Calculated properties

HSE06 run on BiRhS2 (P3m1, #156) finished: theoretical band gap with SOC = 0.00 eV
HSE06 run on In3Se (Imma) finished: theoretical band gap with SOC = 0.00 eV
r2SCAN+rVV10 run on TlBa3I2 (Immm) finished: theoretical band gap with SOC = 0.00 eV
r²SCAN run on VPd6Au5 (Cmmm) finished: theoretical band gap with SOC = 0.00 eV